{"compound": "a-SiO2 with an OH site density of 4.1 sites/nm²", "system": "reaction O-[C5H13O2Si]* + Hf(NMe2)4 → O-Hf(NMe2)3* + [C5H13O2Si]NMe2 (Hf(NMe2)4 = tetrakis(dimethylamido)hafnium) at a full inhibitor layer of trimethoxy(propyl)silane (bound by Si(nPr)(OMe)3 + H* → SiC5H13O2* + CH4O; 2.8 per nm²), less one molecule per cell,, 1.45 nm² slab cell, gas phase at 10 Pa", "method": "transition-state theory on rev-vdW-DF2//r2SCAN+rVV10", "remark": "not checked against measurements; an unconfirmed saddle; one patch of a glass that a learned potential made; the slab has a lower form; with estimated vibrations", "log10(k/s⁻¹) from the adsorbed state at 250 °C": -10.5}
{"compound": "amorphous Si3N4 with 4.3 NH2 and 4.3 NH per nm²", "system": "reaction RuCpEt(CO)2 → RuC9H10O2* (in which the surface's Si-N bond parts; RuCpEt(CO)2 = dicarbonyl(cyclopentadienyl)(ethyl)ruthenium) at a full inhibitor layer of acetylacetone (enol) (bound by Hacac + NH2* → C5H7O2* + NH3; 3.4 per nm²), less one molecule per cell,, 1.16 nm² cell, gas at 10 Pa", "method": "transition-state theory on rev-vdW-DF2//r2SCAN+rVV10", "remark": "not checked against measurements; its edge-sharing tetrahedra may be unusually reactive; one patch of a glass that a learned potential made; the slab has a lower form; with estimated vibrations", "log10(k/s⁻¹) from the adsorbed state at 250 °C": -9.5}